Calculated properties

Compound & Space group & System & Functional & Remark & Result \\
\hline
Cs3RbBr4 & Cmmm & +3% uniaxial strain along [001] & DFT-PBEsol & - & E$_{strain}$ 1.347 meV per atom; uniaxial stress (+ tensile, − compressive) 0.327 GPa \\
ZrGeO$_4$ & #65 & ε$_{biax}$ = +1.6% in the (010) plane, all other strains zero & DFT (LDA) & - & calculated electronic band gap 1.01 eV \\
CaLa2SiN & P4/mmm & - & DFT-r2SCAN & - & ΔH$_f$ -0.95 eV atom⁻¹ \\
Nb$_4$N$_5$ & #87 & +1.5% strain along [100], no Poisson relaxation & DFT-r2SCAN & - & calculated electronic band gap 0.00 eV \\
Sr$_4$PbS$_5$ & #139 & - & WC & - & hole effective mass m$_h$* harmonically averaged over directions 0.227 m₀ \\
MoCo$_2$ & #71 & - & PET-OMat-S (machine-learned potential) & without LO-TO splitting & top zone-centre optical mode 216 cm⁻¹ \\
AgAsSe & Pnma & - & DFT-PBEsol & - & bulk modulus B 54 GPa \\
BaCuSi$_2$P$_3$ & #11 & - & DFT (LDA) & - & calculated minimum direct band gap 1.102 eV \\
PCl3 & P63 & - & PBEsol+D3(BJ) & - & second-order elastic constant C$_{33}$ 11.08 GPa; second-order elastic constant C$_{44}$ 7.44 GPa; Hill-averaged Poisson ratio 0.293 \\
La$_4$Pt$_2$Zn$_3$Ag$_3$ & #42 & - & rev-vdW-DF2 & doubtful: it includes the strain energy of another functional's geometry & ΔH$_f$ -0.61 eV atom⁻¹ \\
C2I4S2 & P21/c & - & DFT (LDA) & - & hole effective mass m$_h$* harmonically averaged over directions 0.596 m₀ \\
Mg$_5$S$_3$Se$_2$ & #8 & - & DD-PBE0 & - & calculated electronic band gap 4.54 eV \\